DFT results

| compound | space group | case | functional | result |
|---|---|---|---|---|
| TaPt₂Se₃Te₃ | Cm | at 2 GPa | r2SCAN+D3(BJ) | longest distance from Ta to its first shell of neighbours 2.823 Å; change in volume -5.366 % |
| ZrTa₄Mo | Amm2 | (010) in-plane biaxial strain of +3% | r2SCAN | longest distance from Ta to its first shell of neighbours 3.615 Å; strain normal to the (010) plane -3.847 % |
| Ta₂Se₅ | Pmmn | (001) in-plane biaxial strain of -3% | HSE06+D3 | longest distance from Ta to its first shell of neighbours 2.610 Å; strain normal to the (001) plane 2.467 % |
| Zr₅TaRu₈Ga₂ | P2/m | (100) in-plane biaxial strain of +0.8% | r2SCAN | longest distance from Ta to its first shell of neighbours 2.744 Å; strain normal to the (100) plane -0.735 % |
| YTaO4 | Cmc21 | +1.5% uniaxial strain along [001] | r2SCAN | longest distance from Ta to its first shell of neighbours 2.132 Å; mean transverse strain -0.397 % |
| TaRhCoPt | Pmmm | ε_[001] = -0.5%, uniaxial | PBEsol | longest distance from Ta to its first shell of neighbours 2.713 Å; mean transverse strain 0.165 % |
| TaAs2 | C2/m | +3% uniaxial strain along [010] | r2SCAN | longest distance from Ta to its first shell of neighbours 3.525 Å; mean transverse strain -0.581 % |
| Ta3Pd | Cmmm | at 12 GPa | r2SCAN | longest distance from Ta to its first shell of neighbours 3.399 Å; change in volume -5.085 % |
| TaGe₂ | Pnma | ε_[100] = +0.5%, uniaxial | r2SCAN | longest distance from Ta to its first shell of neighbours 2.908 Å; mean transverse strain -0.139 % |
| TaB | Cmcm | - | r2SCAN | longest distance from Ta to its first shell of neighbours 2.562 Å |
| Zr2CrWTa4C8 | P-1 | -3% biaxial strain in the (001) plane | r2SCAN | longest distance from Ta to its first shell of neighbours 2.347 Å; strain normal to the (001) plane 2.056 % |
| Ta₃ReS₆Se₂ | Imm2 | (010) in-plane biaxial strain of +1.5% | r2SCAN+D3(BJ) | longest distance from Ta to its first shell of neighbours 2.582 Å; strain normal to the (010) plane -0.788 % |
| ZrTaMo₄ | Cmmm | - | r2SCAN | longest distance from Ta to its first shell of neighbours 3.209 Å |
| TaV₂Rh₃Ni₆ | C2/m | (100) in-plane biaxial strain of +4.5% | r2SCAN | longest distance from Ta to its first shell of neighbours 2.709 Å; strain normal to the (100) plane -3.086 % |
| TaCu₆Al₅ | Cmmm | (001) in-plane biaxial strain of +2.4% | r2SCAN | longest distance from Ta to its first shell of neighbours 3.020 Å; strain normal to the (001) plane -4.066 % |
| TaW₂S₆ | Cm | ε_[010] = -1.6%, uniaxial | r2SCAN+D3(BJ) | longest distance from Ta to its first shell of neighbours 2.470 Å; mean transverse strain 0.297 % |
| Ta₂Al₃ | Cmcm | at 5 GPa | r2SCAN | longest distance from Ta to its first shell of neighbours 3.040 Å; change in volume -2.946 % |
| Ta₅Nb₄ | Fmmm | - | r2SCAN | longest distance from Ta to its first shell of neighbours 2.883 Å |
| TaMo₂S₃Se₃ | Cm | (001) in-plane biaxial strain of +0.5% | r2SCAN+D3(BJ) | longest distance from Ta to its first shell of neighbours 2.575 Å; strain normal to the (001) plane -0.152 % |
| BaTa₂S₆ | C2/m | (100) in-plane biaxial strain of +2% | HSE06 | longest distance from Ta to its first shell of neighbours 2.670 Å; strain normal to the (100) plane -1.393 % |
| TaPt3Se8 | C2/m | -0.8% uniaxial strain along [001] | r2SCAN+D3(BJ) | longest distance from Ta to its first shell of neighbours 2.608 Å; mean transverse strain 0.343 % |
| Hf₃Ta₂N₅ | C2/m | (001) in-plane biaxial strain of +1.2% | r2SCAN | longest distance from Ta to its first shell of neighbours 2.350 Å; strain normal to the (001) plane -0.781 % |
| TaNiGa | Cmcm | - | r2SCAN | longest distance from Ta to its first shell of neighbours 2.928 Å |
| Ta₉Cu | Cmmm | - | r2SCAN | longest distance from Ta to its first shell of neighbours 3.352 Å |
| Ta₁₂RhAuSb₂ | Pmm2 | (001) in-plane biaxial strain of +0.8% | r2SCAN | longest distance from Ta to its first shell of neighbours 3.253 Å; strain normal to the (001) plane -0.440 % |
| Ta₃Co₅ | Cmmm | - | r2SCAN | longest distance from Ta to its first shell of neighbours 2.986 Å |
| Ti2Ta2Se7Te | Pm | -2% biaxial strain in the (001) plane | r2SCAN+D3(BJ) | longest distance from Ta to its first shell of neighbours 2.595 Å; strain normal to the (001) plane 1.110 % |
| TaWMo₂S₈ | Cm | (100) in-plane biaxial strain of -2.4% | r2SCAN+D3(BJ) | longest distance from Ta to its first shell of neighbours 2.425 Å; strain normal to the (100) plane 0.816 % |
| TaVSi₆C₈ | Pm | ε_[100] = -3%, uniaxial | r2SCAN | longest distance from Ta to its first shell of neighbours 2.105 Å; mean transverse strain 0.563 % |
| InTaO₄ | Cmcm | - | HSE06 | longest distance from Ta to its first shell of neighbours 1.899 Å |
| TaNb2Co2Al7 | Cm | -1.5% uniaxial strain along [010] | r2SCAN | longest distance from Ta to its first shell of neighbours 2.881 Å; mean transverse strain 0.275 % |
| TaTi₃C₂Ge₂ | Pmm2 | ε_[001] = -1.6%, uniaxial | r2SCAN | longest distance from Ta to its first shell of neighbours 2.234 Å; mean transverse strain 0.355 % |